Computed values

BaSrAu (space group P2/m) by r2SCAN+SOC => density of states within about 0.4 eV of the Fermi energy 0.814 states/eV per atom
Pt3NbSe2Te6 (space group P3m1) by r2SCAN+rVV10 => density of states within about 0.4 eV of the Fermi energy 0.541 states/eV per atom
AgAu2Cu2 (space group C2/m) by rev-vdW-DF2 => density of states within about 0.4 eV of the Fermi energy 0.288 states/eV per atom
Hf2Al (space group Amm2) by r2SCAN+D3(BJ) => density of states within about 0.4 eV of the Fermi energy 0.583 states/eV per atom
B6N5As (space group Pmm2) by DFT (PBEsol) => density of states within about 0.4 eV of the Fermi energy 0.048 states/eV per atom
WZrC2 (space group P-6) by HSE03 => density of states within about 0.4 eV of the Fermi energy 0.375 states/eV per atom
AuGeBi (space group P3m1) by TPSS => density of states within about 0.4 eV of the Fermi energy 0.461 states/eV per atom
Mg5CdPt4Au2 (space group I4/mmm) by hybrid DFT (HSE06) => density of states within about 0.4 eV of the Fermi energy 0.214 states/eV per atom
AgGeSiP3 (space group P1) by AM05 => density of states within about 0.4 eV of the Fermi energy 0.143 states/eV per atom
AlRu (space group P4/mmm) by DFT (r2SCAN) => density of states within about 0.4 eV of the Fermi energy 0.723 states/eV per atom, direction-averaged Drude plasma frequency 8.013 eV, Drude plasma frequency for light polarized in the basal plane 8.004 eV, intraband plasma energy for polarisation parallel to the c axis 8.033 eV, ⟨ρλ⟩ (orientational average) 5.560 10⁻¹⁶ Ω m², (ρλ)_ab 5.566 10⁻¹⁶ Ω m²
Sr2IrZn (space group Cm) by DFT (LDA) => density of states within about 0.4 eV of the Fermi energy 0.541 states/eV per atom
Al6MoWCo4 (space group I4/mmm) by revTPSS => density of states within about 0.4 eV of the Fermi energy 0.570 states/eV per atom, spin polarisation near the Fermi level 16.27 %, largest single-site spin moment (m_max) 0.345 Bohr magnetons
W3TaGeSi7 (space group P4mm) by vdW-DF3-opt2 => density of states within about 0.4 eV of the Fermi energy 0.198 states/eV per atom
InBi2Te (space group P-1) by DFT (PBEsol) => density of states within about 0.4 eV of the Fermi energy 0.320 states/eV per atom
Mg3Al (space group Fmmm) by hybrid DFT (HSE06) => density of states within about 0.4 eV of the Fermi energy 0.353 states/eV per atom, highest phonon frequency at q = 0 for the cell used in the calculation 280.4 1/cm
Mn2NiPt9 (space group P-3m1) by PBEsol+SOC => density of states within about 0.4 eV of the Fermi energy 1.101 states/eV per atom, largest single-site spin moment (m_max) 3.610 Bohr magnetons, maximum absolute local orbital moment 0.024 Bohr magnetons